Calculations on substitutional Ir on the Ru site (Ir_Ru) in trigonal Ba3O9Ru2Sr (space group P-3m1) (1 in 6) with DFT (PBEsol) (remark: doubtful) yield a near-Fermi-level density of states (DOS, window half-width ≈ 0.4 eV) of 0.352 states/eV per atom, a spin polarisation of the electronic states near the Fermi level of 14.63 %, a net spin magnetisation per cell of 6.733 μ_B and a maximum local spin moment of 1.434 μ_B.
Calculations on substitutional Br on the S site (Br_S) in trigonal ordered PtS0.5Se0.5Te (space group P-3m1) (1 in 6) with rSCAN yield a near-Fermi-level density of states (DOS, window half-width ≈ 0.4 eV) of 0.392 states/eV per atom.
Calculations on substitutional W on the Nb site (W_Nb) (site 1 of 4) in monoclinic Nb7Ta2 (space group C2/m) (1 in 28) with DFT (PBEsol) yield a near-Fermi-level density of states (DOS, window half-width ≈ 0.4 eV) of 1.339 states/eV per atom.
Calculations on trigonal CHfW (space group P31m) with DFT (PBEsol) yield a near-Fermi-level density of states (DOS, window half-width ≈ 0.4 eV) of 0.469 states/eV per atom.
With HSEsol, we obtain for a neutral Ta vacancy (site 3 of 3) in Ta3MoS7Se (space group R3m) (36-atom cell) a near-Fermi-level density of states (DOS, window half-width ≈ 0.4 eV) of 0.446 states/eV per atom.
Calculations on a neutral La monovacancy (V_La) (9-fold site) in tetragonal Ge5La8Te (space group I-4) (28-atom cell) with rMS-RPBEl yield a near-Fermi-level density of states (DOS, window half-width ≈ 0.4 eV) of 0.559 states/eV per atom.
Calculations on CoFe (space group P-6m2) with WC yield a near-Fermi-level density of states (DOS, window half-width ≈ 0.4 eV) of 1.542 states/eV per atom, a spin polarisation of the electronic states near the Fermi level of -28.65 % and a maximum local spin moment of 2.136 μ_B. In experiments on Fe0.5Co0.5 (alloy), the ordered moment is 2.9 μB (for Fe, neutron diffraction).
Calculations on tetragonal Hf4Ir3Zn (space group I4/mmm) with BLYP yield a near-Fermi-level density of states (DOS, window half-width ≈ 0.4 eV) of 0.590 states/eV per atom.
Calculations on substitutional Ga on the In site (Ga_In) in hexagonal In3Ru2Sc3 (space group P-62m) (1 in 9) with DFT (PBEsol) yield a near-Fermi-level density of states (DOS, window half-width ≈ 0.4 eV) of 0.692 states/eV per atom.
With HISS, we obtain for substitutional Cd on the Zn site (Cd_Zn) in trigonal CuYZn (space group P31m) (1 in 9) a near-Fermi-level density of states (DOS, window half-width ≈ 0.4 eV) of 0.552 states/eV per atom.
Calculations on a neutral Rh-on-In antisite defect (Rh_In) in tetragonal InRh2Zr2 (space group P4/mbm) (30-atom cell) with r2SCAN meta-GGA yield a near-Fermi-level density of states (DOS, window half-width ≈ 0.4 eV) of 0.637 states/eV per atom.
With vdW-DF3-opt2, we obtain for a neutral Ba monovacancy (V_Ba) (8-fold site) in monoclinic AlBa2Te4 (space group P21/m) (28-atom cell) (remark: doubtful: the cells may differ in a second way, such as a distortion that only some of them made, so their differences needn't come from the stated change) a near-Fermi-level density of states (DOS, window half-width ≈ 0.4 eV) of 0.587 states/eV per atom.